At the rev-vdW-DF2 level, RuCl(CO)₃ on Ru/Si-terminated RuSi(110) (CsCl prototype) (remark: some starts fell apart, so it may be short-lived) shows a Ru-Cl bond length within the adsorbate of 2.48 Å.